Calculated properties

| Compound | Case | Functional | Remark | Result |
|---|---|---|---|---|
| the reaction SiFN(CH3)2* → SiN(CH3)2* + F* on Ni/Si-terminated NiSi(111) | - | rev-vdW-DF2 | this method missed its lab check; the surface itself rearranges | ETS − EIS, with the adsorbed reactant as initial state 0.95 eV |
| surface reaction CH3CCH(a) → CH3CC(a) + H(a) on the N termination of ε-TaN(10-11) | - | optB88-vdW//rev-vdW-DF2 | the same calculation in rev-vdW-DF2 missed its lab check | ETS − EIS, with the adsorbed reactant as initial state 1.29 eV; Ea,app (from the gas-phase reactant) -2.20 eV |
| *CH3Br → *CH3 + *Br on NbSi2(10-12) (Si-terminated) | - | rev-vdW-DF2 | this method missed its lab check | ETS − EIS, with the adsorbed reactant as initial state 0.65 eV; Ea,app (from the gas-phase reactant) 0.13 eV |
| reaction Ru(EtCp)2* → Ru(EtCp)* + (EtCp)* on Ru(0001) precovered with 0.6 (EtCp) per nm² | periodic surface cell of 1.59 square nanometres | rev-vdW-DF2 | this method missed its lab check on clean surfaces' barriers; DFT didn't follow the whole path | ETS − EIS, with the adsorbed reactant as initial state 1.37 eV |
| MoF4* → MoF3* + F* on the Mo/N-terminated β-Mo2N(001) surface | - | RPBE//rev-vdW-DF2 | - | ETS − EIS, with the adsorbed reactant as initial state 0.72 eV |
| the reaction SiF2I* → SiF2* + I* on Si-terminated NiSi2(111) | - | optB88-vdW//rev-vdW-DF2 | the same calculation in rev-vdW-DF2 missed its lab check | ETS − EIS, with the adsorbed reactant as initial state 0.68 eV |
| cyclo[CH2CH2CH2CH2CH2]* + * → cyclo[CH2CH2CH2CH2CH]* + H* on RhAl(110) (Al/Rh-terminated) | - | rev-vdW-DF2 | this method missed its lab check | ETS − EIS, with the adsorbed reactant as initial state 0.88 eV; Ea,app (from the gas-phase reactant) 0.29 eV |
| the reaction IrCl* → Ir* + Cl* on Ir(111) precovered with 16.5 Si per nm² | 1.03 nm² cell | RPBE//rev-vdW-DF2 | the surface itself rearranges; the layer rearranges into a lower form than its reference; an adsorbed state may be short-lived; the layer has a lower arrangement that the search missed; the saddle has no imaginary mode on a rigid slab; counts from the reactant's rearranged layer; the top may be too high, as its layer is in a higher form than the reactant's; the layer is metastable | ETS − EIS, with the adsorbed reactant as initial state 0.40 eV |